reactant complex of the gas-phase ligand exchange Cu(acac)2 + AlCl3 → Cu(acac)Cl + Al(acac)Cl2, doublet; acac: acetylacetonate
functional: ωB97X-D3(BJ)
Cu-O distance (bond that the reaction breaks): 1.97 Å
Cu-O Mayer bond order (bond that the reaction breaks): 0.85
Al-Cl distance (bond that the reaction breaks): 2.14 Å
Al-Cl Mayer bond order (bond that the reaction breaks): 1.02
Cu-Cl distance (bond that the reaction forms): 2.76 Å
Cu-Cl Mayer bond order (bond that the reaction forms): 0.17

gaseous Cu(OMe)2⁻, singlet, anion of: dimethoxocopper
functional: ωB97X-D3(BJ)
Cu-O distance (center to ligand): 1.843 Å
O-Cu-O angle: 176 degrees

intermediate of the gas-phase ligand exchange Cu(acac)2 + AlH3 → CuH(acac) + AlH2(acac), doublet, with both the old and the new bonds; acac: acetylacetonate
functional: ωB97X-D3(BJ)
Cu-O distance (bond that the reaction breaks): 1.98 Å
Cu-O Mayer bond order (bond that the reaction breaks): 0.54
Al-H distance (bond that the reaction breaks): 1.71 Å
Al-H Mayer bond order (bond that the reaction breaks): 0.46
Cu-H distance (bond that the reaction forms): 1.66 Å
Cu-H Mayer bond order (bond that the reaction forms): 0.51

gaseous Cu(acac)(PH3), name: (acetylacetonato)(phosphine)copper
functional: ωB97X-D3(BJ)
Cu-O distance (center to ligand): 1.969 Å
Cu-P distance: 2.152 Å
O-Cu-O angle: 97 degrees
smallest O-Cu-P angle: 131 degrees
largest O-Cu-P angle: 132 degrees

gaseous Cu(dmap)2, name: bis(1-dimethylamino-2-propoxo)copper
functional: ωB97X-D3(BJ)
Cu-O distance (center to ligand): 1.874 Å
Cu-N distance (center to ligand): 2.062 Å
N-Cu-N angle: 180 degrees
smallest N-Cu-O angle: 87 degrees
largest N-Cu-O angle: 93 degrees
O-Cu-O angle: 176 degrees